We ran DFT (PBEsol) on Pb3Hg2Te5 (C2/m) (+1.2% biaxial strain in the (100) plane) and found that its maximum distance from Pb to its first-shell neighbors is 3.201 angstrom and its strain perpendicular to the (100) plane is -1.517 %.
We ran DFT (PBE) on TiSiO4 (C2, monoclinic) and found that its formation energy is -2.8 eV/atom.
We ran DFT (PBE) on ferroelectric LiTaO3 (-1% biaxial strain in the (0001) plane) and found that its effective mass of electrons is 1.02 m0.
When AlBN2 (Pmma, orthorhombic) is calculated with rev-vdW-DF2, the mean atomic volume is 12 Å³/atom.
We ran DFT (PBE) on CdHgTe2 (P3m1, trigonal) (P3m1 order with 38% unlike pairs) and found that its unit-cell parameter a is 4.691 angstrom, its c lattice constant is 30.75 angstrom, its calculated density is 6.438 g/cm3 and its average nearest-neighbour interatomic distance is 2.874 angstrom.
We ran PET-OMat-S (machine-learned potential) on CsInCl4 (P42/nmc) (-2.25% biaxial strain in the (001) plane, other dimensions held) and found that its strain energy per atom is 1.963 meV/atom and its average in-plane normal stress (+ tensile, − compressive) is -0.373 GPa.
When La2NiSnO6 (P2_1/c, monoclinic) (spins ferromagnetic) is calculated with DFT (PBE), the maximum site-projected spin moment is 1.553 μB.
When Cs5AgTe3 (P-62m, hexagonal) is calculated with DFT (PBE), the formation energy is -0.8 eV/atom.
When delta-MoN (P6_3mc, hexagonal) (+6.75% shear strain between [0001] and [1-100]) is calculated with rVV10 (remark: doubtful: the cells may differ in a second way, such as a distortion that only some of them made, so their differences needn't come from the stated change), the density of states within about 0.4 eV of the Fermi energy is 0.423 states/eV per atom.
We ran DFT (PBEsol) on Si2SnGe (P31m) (-3% biaxial strain in the (0001) plane, other dimensions held) and found that its strain energy per atom is 26.06 meV/atom and its average in-plane normal stress (+ tensile, − compressive) is -6.211 GPa.
We ran vdW-DF2 on pyrite-type PtSb2 (Pa-3) and found that its density of states within about 0.4 eV of the Fermi energy is 0.337 states/eV per atom.
When FePd (R-3m) (-2% biaxial strain in the (10-10) plane) is calculated with DFT (PBE), the calculated VBM–CBM gap is 0.0 eV.